[r²SCAN+SOC] intermetallic BaAu2AgGa(100) (I-4m2, no. 119), 8.9 Å thick layer (remark: doubtful): electronic density of states near the Fermi level (within about 0.2 eV) = 0.416 states/eV per atom
[DFT (LDA)] Hf2MoWO10 (Pm): formation energy from the elements = -2.92 eV per atom